Computed values

r2SCAN on HSE06 geometries gives the vacancy–H complex (Va_Si–H_i) in alpha-quartz silica (P3_221, no. 154) (charge -2, spin 1/2, about C1 symmetry, nucleus: O with 1 H at 1.40 Å and 1 Si at 1.55 Å, 2.77 Å from the atom with the most spin) a nuclear quadrupole coupling constant of ¹⁷O of -2.62 MHz and a ∫(ρ↑ − ρ↓) dV over the atom's Voronoi cell of 0.025 electrons. r2SCAN on HSE06 geometries gives Hg at the Ga position (Hg_Ga) in IGZO (P2/m, no. 10) (Ga and Zn ordered in rows, charge 0, spin 1/2, about Cs symmetry, nucleus: O with 1 Hg at 2.09 Å and 3 In at 2.19 to 2.22 Å, 4.27 Å from the atom with the most spin) a nuclear quadrupole coupling constant of ¹⁷O of -5.15 MHz and a ∫(ρ↑ − ρ↓) dV over the atom's Voronoi cell of 0.142 electrons. r2SCAN on HSE06 geometries gives Cu on Hf's site in HfZrO4 (Pc) (polar orthorhombic phase, Hf and Zr in alternate (001) planes, charge +2, spin 3/2, about C1 symmetry, nucleus: O with 2 Hf at 2.08 to 2.16 Å, 1 Zr at 2.24 Å and 1 O at 2.31 Å, 5.03 Å from the atom with the most spin) (remark: a lower, rearranged state exists) a nuclear quadrupole coupling constant of ¹⁷O of -3.36 MHz and a ∫(ρ↑ − ρ↓) dV over the atom's Voronoi cell of 0.280 electrons. r2SCAN on HSE06 geometries predicts that Mn at the Hf position (Mn_Hf) in monoclinic hafnium oxide (P2_1/c, no. 14) (charge 0, spin 3/2, about C1 symmetry, nucleus: O with 1 Mn at 1.84 Å and 2 Hf at 2.09 to 2.15 Å, 1.84 Å from the atom with the most spin) has a nuclear quadrupole coupling constant of ¹⁷O of -4.62 MHz and a ∫(ρ↑ − ρ↓) dV over the atom's Voronoi cell of 0.043 electrons. r2SCAN on HSE06 geometries gives N on O's site in wurtzite ZnO (P63mc) (charge +2, spin 1/2, about Cs symmetry, nucleus: O with 1 N at 1.36 Å and 1 Zn at 2.00 Å, 1.36 Å from the atom with the most spin) (remark: this charge is never the stable one) a nuclear quadrupole coupling constant of ¹⁷O of -11.0 MHz and a ∫(ρ↑ − ρ↓) dV over the atom's Voronoi cell of 0.333 electrons. r2SCAN on HSE06 geometries predicts that the H–H complex (H_i–H_i) in rutile (titanium dioxide) (charge +1, spin 1/2, about C1 symmetry, nucleus: O with 3 Ti at 1.87 to 2.03 Å, 2.03 Å from the atom with the most spin) (remark: this charge is never the stable one; the sign means little, as η is near 1) has a nuclear quadrupole coupling constant of ¹⁷O of 1.21 MHz. r2SCAN on HSE06 geometries gives P at the Al position (P_Al) in α-alumina (R-3c, no. 167) (charge +1, spin 1/2, about C3 symmetry, nucleus: O with 4 Al at 1.85 to 2.00 Å, 4.15 Å from the atom with the most spin, mean of 3 alike) (remark: this charge is never the stable one) a nuclear quadrupole coupling constant of ¹⁷O of 2.49 MHz and a ∫(ρ↑ − ρ↓) dV over the atom's Voronoi cell of 0.004 electrons. DD-PBE0 on HSE06 geometries gives the vacancy–H complex (Va_Hf–H_i) in hafnon (hafnium silicate) (charge 0, spin 1/2, about C1 symmetry, nucleus: O with 1 Si at 1.61 Å and 2 Hf at 2.13 to 2.27 Å, 2.73 Å from the atom with the most spin) (remark: this charge is never the stable one; the sign means little, as η is near 1) a nuclear quadrupole coupling constant of ¹⁷O of -2.79 MHz. PBEsol on HSE06 geometries gives As at the Zr position (As_Zr) in baddeleyite (zirconia) (charge -2, spin 1/2, about C1 symmetry, nucleus: O with 3 Zr at 2.06 to 2.17 Å, 3.34 Å from the atom with the most spin) (remark: this charge is never the stable one; the sign means little, as η is near 1) a nuclear quadrupole coupling constant of ¹⁷O of -0.54 MHz. r2SCAN on HSE06 geometries predicts that a vacant Sn site (Va_Sn) in tetragonal rutile tin dioxide (charge -1, spin 1/2, about C1 symmetry, nucleus: O with 1 O at 1.31 Å and 2 Sn at 2.25 to 2.26 Å, 1.31 Å from the atom with the most spin) (remark: the state is in doubt) has a nuclear quadrupole coupling constant of ¹⁷O of -13.7 MHz and a ∫(ρ↑ − ρ↓) dV over the atom's Voronoi cell of 0.339 electrons. r2SCAN on HSE06 geometries gives the Si–vacancy complex (Si_Ga–Va_Ga) in β-gallium oxide (charge -1, spin 1/2, on the Ga site with 4 O at a mean 1.84 Å and the Ga site with 4 O at a mean 1.84 Å, about Cs symmetry, nucleus: O with 4 Ga at 1.87 to 2.12 Å, 2.56 Å from the atom with the most spin, mean of 2 alike) (remark: this charge is never the stable one) a nuclear quadrupole coupling constant of ¹⁷O of -2.25 MHz and a ∫(ρ↑ − ρ↓) dV over the atom's Voronoi cell of 0.045 electrons.